DFT results

crystal & symmetry & system & method & result \\
\hline
MnCl2 (10-14) surface & - & top Mn atom (originally bonded to 5 Cl) carrying 1 C2H5 (the surface has 1 Cl fewer), 1.58 nm² supercell & r2SCAN+rVV10 & atomic charge of Mn from Bader analysis 1.37 e; total Bader charge on the ligands -0.56 e; outward movement of the Mn atom -0.03 Å; shortest manganese–surface bond length 2.43 Å; number of surface bonds retained by the Mn atom 3 \\
cubic BAs & F-43m, no. 216 & Mn interstitial (Mn_i) & r2SCAN & manganese Bader net charge at a total defect charge of +2 0.93 e; manganese Bader net charge at a total defect charge of +1 0.73 e; manganese Bader net charge at a total defect charge of 0 0.56 e; manganese Bader net charge at a total defect charge of -1 0.42 e \\
Ga7AlAs8 & F-43m, no. 216 & Mn interstitial (Mn_i), ordered phase of the alloy & r2SCAN & manganese Bader net charge at a total defect charge of +2 0.92 e; manganese Bader net charge at a total defect charge of +1 0.78 e \\
InAl7N8 & Cm, no. 8 & In-site Mn (MnIn), ordered phase of the alloy & r2SCAN & manganese Bader net charge at a total defect charge of +2 1.68 e; manganese Bader net charge at a total defect charge of +1 1.62 e; manganese Bader net charge at a total defect charge of 0 1.49 e; manganese Bader net charge at a total defect charge of -1 1.27 e \\